Rh on the Mg site in MgO (charge +2, spin 1/2, about D4h symmetry, nucleus: Rh with 6 O at 1.99 to 2.04 Å, part of the defect and with the most spin) was studied in PBEsol on HSE06 geometries (remark: transition-metal guests' couplings missed their lab check; the orbital term is left out, and may be large), where its isotropic ¹⁰³Rh hyperfine coupling a equals 26.0 MHz and its axial ¹⁰³Rh hyperfine coupling b (A∥ = a + 2b) equals 21.2 MHz.

Within PBEsol on HSE06 geometries, Rh on the Zn site in ZnO (charge +2, spin 1/2, about Cs symmetry, nucleus: Rh with 5 O at 1.89 to 2.05 Å, part of the defect and with the most spin) (remark: transition-metal guests' couplings missed their lab check; the orbital term is left out, and may be large) is found to have an isotropic ¹⁰³Rh hyperfine coupling a of 26.2 MHz and an axial ¹⁰³Rh hyperfine coupling b (A∥ = a + 2b) of 22.4 MHz.